First-principles data

crystal & case & method & gauche defect count of the molecular tails [per cell] & avg. no. of bonds to substrate [per molecule] & average adsorbate–substrate bond length d(C–Ge) [Å] \\
\hline
(111) face of Ge with one Ge–H bond per top-layer atom & ordered monolayer of the alkyne C12H5F17 (Ge-H* + R-C≡CH → Ge-CH=CHR*, R = 1H,1H,2H,2H-perfluorodecyl), 3.61 molecules/nm², 2 per cell & rev-vdW-DF2 & 0 & 1 & 1.96 \\